Calculated properties

Compound  Case  Theory  Remark  Result
reduced-density amorphous InGaZnO₄ (ρ = 5.24 g cm⁻³)  O atom (bonded to 1 In, 1 Ga and 1 Zn at 1.87 to 2.24 Å), pristine, quenched model 5  r2SCAN meta-GGA  such values missed their lab check; a learned potential made the glass  C_Q(¹⁷O) 4.75 MHz; asymmetry parameter of the nuclear quadrupole interaction 0.67
In₂O₃ (amorphous)  O atom (bonded to 4 In; 3.01 Å from the defect) at interstitial H (charge +1; as a hydroxyl; nearest metals In at 2.6 Å, In at 2.6 Å, In at 2.7 Å, In at 3.1 Å and In at 3.3 Å)  HSE06 on r²SCAN geometries  such values missed their lab check; a learned potential made the glass  C_Q(¹⁷O) -3.34 MHz
a-InGaZnO (In:Ga:Zn = 4:1:1)  O atom (bonded to 1 In and 3 Zn; 2.61 Å from the defect) at an O vacancy (charge 0; the missing O was bonded to 1 In, 1 Ga and 2 Zn; nearest metals Ga at 1.6 Å, In at 1.7 Å, Zn at 2.4 Å, Zn at 2.5 Å and Zn at 3.5 Å)  HSE06 on r²SCAN geometries  such values missed their lab check; a learned potential made the glass  C_Q(¹⁷O) -1.64 MHz
a-InGaZnO (In:Ga:Zn = 2:1:1)  O atom (bonded to 2 In, 1 Ga and 1 Zn at 1.94 to 2.23 Å), pristine, quenched model 4  HSE06 on r²SCAN geometries  such values missed their lab check; a learned potential made the glass  C_Q(¹⁷O) 2.00 MHz
amorphous In-Zn-O with In:Zn = 1:3  O atom (neighbours Zn at 1.93 Å (which has 4 O), Zn at 2.00 Å (4 O), Zn at 2.07 Å (3 O), In at 2.10 Å (5 O); 2.45 Å from the defect) at an O vacancy holding one H (charge +1; as H on metal; the missing O was bonded to 3 In and 1 Zn; nearest metals Zn at 2.0 Å, In at 2.1 Å, In at 2.2 Å, In at 2.7 Å and Zn at 2.8 Å)  HSE06 on r²SCAN geometries  such values missed their lab check; a learned potential made the glass  C_Q(¹⁷O) 1.65 MHz; asymmetry parameter of the nuclear quadrupole interaction 0.69
a-InGaZnO (In:Ga:Zn = 2:2:1)  O atom (bonded to 1 In and 2 Ga at 1.85 to 2.27 Å), pristine, quenched model 5  r2SCAN meta-GGA  such values missed their lab check; a learned potential made the glass  C_Q(¹⁷O) 5.35 MHz; asymmetry parameter of the nuclear quadrupole interaction 0.20
a-InGaZnO (In:Ga:Zn = 1:2:1)  O atom (bonded to 3 In and 1 Ga at 1.89 to 2.47 Å), pristine, quenched model 4  HSE06 on r²SCAN geometries  such values missed their lab check; a learned potential made the glass; the sign means little, as η is near 1  C_Q(¹⁷O) 3.06 MHz
amorphous Ga-Zn-O with Ga:Zn = 1:5  O atom (bonded to 5 Zn; 3.81 Å from the defect) at an O vacancy (charge +2; the missing O was bonded to 1 Ga and 2 Zn; nearest metals Zn at 2.0 Å, Ga at 2.0 Å, Zn at 2.5 Å, Zn at 3.2 Å and Ga at 3.2 Å)  r2SCAN meta-GGA  such values missed their lab check; a learned potential made the glass  C_Q(¹⁷O) -1.03 MHz; asymmetry parameter of the nuclear quadrupole interaction 0.87